1. monoclinic Rb2H2Te (space group C2/c), (010) surface, thickness t = 5.9 Å: DFT-r2SCAN IP 3.36 eV
2. monoclinic AgScF4 (space group P2_1/c), (010) surface, thickness t = 12.9 Å: r2SCAN+D3(BJ) IP 6.68 eV
3. tetragonal AlZn2AgSe4 (space group I-42m), (100) surface, thickness t = 11.5 Å: vdW-DF-cx IP 5.54 eV
4. ScInS3, Y substituting for Sc in a sheet, 1 in 4: DFT-r2SCAN (remark: doubtful) IP 6.78 eV
5. orthorhombic BaHOBr (space group Pnma), (010) surface, thickness t = 8.6 Å: DFT-HSE06 IP 7.14 eV
6. CsCdAs (space group P4/nmm), (100) surface, 13.8 Å film: r2SCAN+rVV10 IP 2.95 eV
7. hexagonal cesium auride oxide (Cs3AuO) (space group P6_3/mmc), (10-10) surface, thickness t = 13.4 Å: DFT-PBEsol IP 3.16 eV
8. monoclinic MgBa2B2S6 (space group C2/m), (100) surface, thickness t = 9.9 Å: DFT-PBEsol IP 4.23 eV